Computed values

## α-Al2O3(0001) chlorinated to 5.1 terminal Cl and 5.1 bridging OH per nm², Al atom (in C4H10AlO; bonded to O and C, and to 3 O of the surface) of the adsorbed product of the step O-H* + AlMe2(OiPr) → O-AlMe(OiPr)* + CH4, adsorbed at a surface density of 0.73 × 10¹⁴ per cm²
HSE06 ΔSCF on r2SCAN+rVV10 geometries results
remark: its lab check passed, but had no case like this; its calibration, in a metal, may not carry over; the product may have lower forms
Al 2p3/2 core ionization energy (relative to the vacuum level of the surface with no adsorbate, calibrated using one experimental peak): 81.19 eV